Ga-Zn-O in the amorphous phase (Ga:Zn at. ratio 5:1), Ga atom (neighbours O at 1.88, 1.91, 1.95, 1.96 and 1.98 Å; nearest metal Ga at 2.71 Å), pristine structure from quench run 3 by DFT (r2SCAN) (remark: not checked against measurements; a learned potential made the glass) -> initial-state Ga 1s binding-energy shift (relative to its element's mean in the defect-free film) -0.15 eV
a-In–Ga–Zn–O with cation ratio In:Ga:Zn = 2:3:1, Ga atom (bonded to 4 O; 3.11 Å from the defect) at interstitial H (charge -1; as H on metal; nearest metals Ga at 1.5 Å, Ga at 2.4 Å, Ga at 2.8 Å, Ga at 3.1 Å and Ga at 3.3 Å) by DFT (r2SCAN) (remark: not checked against measurements; a learned potential made the glass; usually not the lowest form at this charge; includes a lasting rearrangement of the glass; without the cell's charged background, about 0.2 eV higher per unit of positive charge; with the core hole its sign may differ) -> initial-state Ga 1s binding-energy shift (relative to its element's mean in the defect-free film) -0.17 eV, initial-state Ga 1s binding-energy shift (relative to the same atom without the defect) -0.10 eV
amorphous In-Ga oxide (In:Ga = 1:2), Ga atom (neighbours O at 1.81, 1.84, 1.85 and 1.89 Å; nearest metal Ga at 2.91 Å), defect-free, quenched sample 4 by DFT (r2SCAN) (remark: not checked against measurements; a learned potential made the glass) -> initial-state Ga 1s binding-energy shift (relative to its element's mean in the defect-free film) -0.26 eV
In-Ga-O in the amorphous phase (In:Ga at. ratio 1:1), Ga atom (bonded to 4 O; 2.97 Å from the defect) at interstitial H (charge +1; as a hydroxyl; nearest metals In at 2.7 Å, In at 2.7 Å, In at 2.8 Å, Ga at 3.0 Å and Ga at 3.4 Å) by DFT (r2SCAN) (remark: not checked against measurements; a learned potential made the glass; without the cell's charged background, about 0.2 eV higher per unit of positive charge; with the core hole its sign may differ) -> initial-state Ga 1s binding-energy shift (relative to its element's mean in the defect-free film) -0.02 eV, initial-state Ga 1s binding-energy shift (relative to the same atom without the defect) 0.26 eV
InGaZnO4 in a low-density amorphous state at 5.53 g/cm³, Ga atom (bonded to 4 O; 3.88 Å from the defect) at an O vacancy holding two H (charge 0; as two H on metals; the missing O was bonded to 3 In and 1 Ga; nearest metals Ga at 1.9 Å, In at 2.3 Å, In at 2.4 Å, In at 2.8 Å and Zn at 3.3 Å) by DFT (r2SCAN) (remark: not checked against measurements; a learned potential made the glass; includes a lasting rearrangement of the glass; with the core hole its sign may differ) -> initial-state Ga 1s binding-energy shift (relative to its element's mean in the defect-free film) 0.16 eV, initial-state Ga 1s binding-energy shift (relative to the same atom without the defect) -0.14 eV
amorphous Ga2O3, Ga atom (bonded to 5 O; 3.76 Å from the defect) at interstitial H (charge -1; as H on metal; nearest metals Ga at 1.6 Å, Ga at 2.3 Å, Ga at 3.0 Å, Ga at 3.1 Å and Ga at 3.2 Å) by DFT (r2SCAN) (remark: not checked against measurements; a learned potential made the glass; usually not the lowest form at this charge; without the cell's charged background, about 0.2 eV higher per unit of positive charge; with the core hole its sign may differ) -> initial-state Ga 1s binding-energy shift (relative to its element's mean in the defect-free film) -0.43 eV, initial-state Ga 1s binding-energy shift (relative to the same atom without the defect) -0.23 eV
Ga-Zn-O in the amorphous phase (Ga:Zn at. ratio 2:1), Ga atom (bonded to 5 O; 3.78 Å from the defect) at interstitial H (charge -1; as a hydroxyl; nearest metals Zn at 2.3 Å, Ga at 2.5 Å, Ga at 3.1 Å, Zn at 3.4 Å and Ga at 3.4 Å) by DFT (r2SCAN) (remark: not checked against measurements; a learned potential made the glass; metals trap two of the electrons; without the cell's charged background, about 0.2 eV higher per unit of positive charge; with the core hole its sign may differ) -> initial-state Ga 1s binding-energy shift (relative to its element's mean in the defect-free film) 0.01 eV, initial-state Ga 1s binding-energy shift (relative to the same atom without the defect) -0.03 eV
amorphous In-Ga-Zn oxide (In:Ga:Zn = 3:2:1), Ga atom (bonded to 4 O; 3.55 Å from the defect) at an O vacancy (charge 0; the missing O was bonded to 1 In, 2 Ga and 1 Zn; nearest metals In at 1.6 Å, Ga at 1.6 Å, Ga at 2.7 Å, Zn at 3.1 Å and Ga at 3.2 Å) by DFT (r2SCAN) (remark: not checked against measurements; a learned potential made the glass; the structure isn't a minimum in HSE06; with the core hole its sign may differ) -> initial-state Ga 1s binding-energy shift (relative to its element's mean in the defect-free film) -0.10 eV, initial-state Ga 1s binding-energy shift (relative to the same atom without the defect) -0.01 eV
a-In–Ga–Zn–O with cation ratio In:Ga:Zn = 1:2:1, Ga atom (bonded to 5 O and 1 H; to 5 O without the defect; 2.11 Å from the defect) at an O vacancy with one H 3.9 Å away (charge -1; as H on metal; the missing O was bonded to 1 In and 2 Ga; the metals nearest to the vacant site are In at 1.4 Å, Ga at 1.7 Å, Zn at 2.2 Å, Ga at 2.8 Å and Zn at 3.6 Å) by DFT (r2SCAN) (remark: not checked against measurements; a learned potential made the glass; metals trap two of the electrons, and in HSE06 such forms are almost never as stable as charge +1; without the cell's charged background, about 0.2 eV higher per unit of positive charge; with the core hole its sign may differ) -> initial-state Ga 1s binding-energy shift (relative to its element's mean in the defect-free film) 0.15 eV, initial-state Ga 1s binding-energy shift (relative to the same atom without the defect) 0.05 eV
amorphous Ga-Zn oxide (Ga:Zn = 1:1), Ga atom (bonded to 4 O; 2.52 Å from the defect) at interstitial H (charge -1; as H on metal; nearest metals Ga at 1.6 Å, Zn at 2.2 Å, Ga at 2.5 Å, Zn at 2.9 Å and Zn at 3.0 Å) by DFT (r2SCAN) (remark: not checked against measurements; a learned potential made the glass; usually not the lowest form at this charge; without the cell's charged background, about 0.2 eV higher per unit of positive charge; with the core hole its sign may differ) -> initial-state Ga 1s binding-energy shift (relative to its element's mean in the defect-free film) -0.40 eV, initial-state Ga 1s binding-energy shift (relative to the same atom without the defect) 0.04 eV
a-In–Ga–Zn–O with cation ratio In:Ga:Zn = 1:3:2, Ga atom (neighbours O at 1.82, 1.85 and 1.85 Å; H at 1.67 Å; nearest metal Ga at 2.98 Å; 1.67 Å from the defect) at an O vacancy holding one H (charge +1; as H on metal; the missing O was bonded to 3 Ga; nearest metals Ga at 1.8 Å, Ga at 1.8 Å, Ga at 3.3 Å, Ga at 3.4 Å and Ga at 3.4 Å) by DFT (r2SCAN) (remark: not checked against measurements; a learned potential made the glass; without the cell's charged background, about 0.2 eV higher per unit of positive charge; with the core hole its sign may differ) -> initial-state Ga 1s binding-energy shift (relative to its element's mean in the defect-free film) 0.79 eV, initial-state Ga 1s binding-energy shift (relative to the same atom without the defect) 0.24 eV
In-Ga-O in the amorphous phase (In:Ga at. ratio 1:5), Ga atom (bonded to 4 O; 2.82 Å from the defect) at an O vacancy holding two H (charge +2; as one H on metal and a hydroxyl; the missing O was bonded to 3 Ga; nearest metals Ga at 1.9 Å, Ga at 2.2 Å, Ga at 2.3 Å, In at 3.5 Å and Ga at 3.7 Å) by DFT (r2SCAN) (remark: not checked against measurements; a learned potential made the glass; without the cell's charged background, about 0.2 eV higher per unit of positive charge; with the core hole its sign may differ) -> initial-state Ga 1s binding-energy shift (relative to its element's mean in the defect-free film) 0.82 eV, initial-state Ga 1s binding-energy shift (relative to the same atom without the defect) -0.03 eV